| compound | symmetry | system | theory | remark | result | lab value |
|---|---|---|---|---|---|---|
| SnGeO4 | I-4m2 | pressure: 5 GPa | PBEsol+D3(BJ) | - | calculated smallest direct gap 1.985 eV | - |
| Cd4SSeTe2 | R3m | - | MACE-MPA-0 (machine-learned potential) | - | energy of formation -0.53 eV/atom | - |
| Ti4AuC2S | P-6m2 | - | r2SCAN | - | calculated band gap 0.00 eV | - |
| Ta4NbW | C2/m | - | PBEsol | - | longitudinal speed of sound in a polycrystal 4.405 km/s; transverse speed of sound in a polycrystal 2.095 km/s; elastic Debye temperature 271.5 K | - |
| CdHg2SSe2 | Cmc2_1 | - | rev-vdW-DF2 | doubtful: it includes the strain energy of another functional's geometry | energy of formation -0.32 eV/atom | - |
| Bi2Sb2STe5 | R3m | - | LDA | - | mean electron mass 0.19 m_e | - |
| chalcopyrite ZnGeP2 | - | (001) in-plane biaxial strain of -1.5% | HSE06 | - | calculated smallest direct gap 2.175 eV | unstrained ZnGeP2 (I-42d): smallest direct gap = 2.39 eV (300 K, reflectance spectra) |
| SrCaWMoO8 | I-4 | - | DD-RSH-CAM+SOC | - | calculated smallest direct gap 7.244 eV | - |
| Ca3MgTe4 | Pm-3m | - | r2SCAN | - | energy of formation -1.65 eV/atom | - |
| RhIr2Mg3 | P4/mmm | - | HSE06 | - | density of states within about 0.2 eV of the Fermi level 0.362 states/eV per atom; shear modulus (Hill average) 82.21 GPa; Young's modulus (Hill average) 208.0 GPa; elastic constant C11 233.0 GPa; elastic constant C12 104.7 GPa; elastic constant C13 105.6 GPa | - |
| CdHg4SSeTe3 | Cm | - | r2SCAN | - | volume 32.0 Å³/atom | - |
| Mg2ScZrAu2In2 | P-4m2 | - | rSCAN | - | density of states within about 0.2 eV of the Fermi level 0.327 states/eV per atom | - |
| Cu3Ni | Pm-3m | on the lattice of Cu3Al | rMS-RPBEl | - | net moment 0.00 μB/atom | - |
| Cd4S3Se | I4/mmm | under uniaxial strain of +2% in the [100] direction, other dimensions fixed | LDA | - | density of states within about 0.2 eV of the Fermi level 0.235 states/eV per atom | - |
| W4Mo2C3Si3 | P3m1 | - | r2SCAN | - | volume 12.5 Å³/atom | - |
| Rb2BeO2 | I4/mmm | - | PBEsol | - | volume 20.5 Å³/atom | - |